DFT results

Formula; Space group; Case; Method; Result
tetragonal Ca2Pd4SnGeSi2; P4mm, no. 99; superlattice with 1/1 periodicity; optB88-vdW; electronic density of states near the Fermi level (within about 0.4 eV) 0.507 states/eV per atom
tetragonal LaFeGe; P4/nmm, no. 129; -; GGA-PBEsol; "electronic density of states near the Fermi level (within about 0.4 eV) 0.941 states/eV per atom; shear modulus (VRH average) 36.58 GPa; isotropic Young's modulus in the Voigt–Reuss–Hill (VRH) scheme 94.07 GPa; stiffness matrix element C11 164.2 GPa; stiffness matrix element C12 69.43 GPa; stiffness matrix element C13 39.07 GPa"
Cs2SnGeCl2Br4; Cm; 1 + 1 superlattice; MACE-MPA-0 (machine-learned potential); B0 11 GPa
Hg2Mg4S2Te3Se; Cm; -; HSE06; "unit-cell edge length a 22.59 Å; unit-cell edge length b 4.366 Å; cell parameter along the c axis 7.552 Å; crystallographic density Dx 4.844 g/cm^3; mean nearest-neighbor separation 2.593 Å; angle between the a and c axes of the conventional cell 109.5 °"
tetragonal Ir4Rh; I4/m, no. 87; -; r²SCAN; "unit-cell edge length a 6.076 Å; cell parameter along the c axis 3.840 Å; crystallographic density Dx 20.42 g/cm^3; mean nearest-neighbor separation 2.713 Å; mean separation ⟨d⟩ between iridium and its 12 closest neighbors 2.717 Å"
monoclinic Ti2CoSb; P21/m, no. 11; -; r²SCAN; computed E_gap 0.0 eV
tetragonal Sr2Pt6BC; P4mm, no. 99; superlattice with 2/2 periodicity; GGA-PBEsol; V/N 16 Å^3/atom
tetragonal CsAgCdSe2; I-4m2, no. 119; -; r²SCAN; ΔEf -0.8 eV/atom
monoclinic Ir2NiPtCu6; Pm, no. 6; -; PET-OMat-S (machine-learned potential); V/N 13 Å^3/atom
monoclinic HfZrTi2Te8; P21/m, no. 11; superlattice with 2/2 periodicity; HSE06+D3(BJ); computed E_gap 0.0 eV
rhombohedral Y2Ir3Ga; R-3m, no. 166; -; r2SCAN+SOC; electronic density of states near the Fermi level (within about 0.4 eV) 0.638 states/eV per atom
trigonal AgLaPt2Al2; P-3m1, no. 164; -; N12; V/N 19 Å^3/atom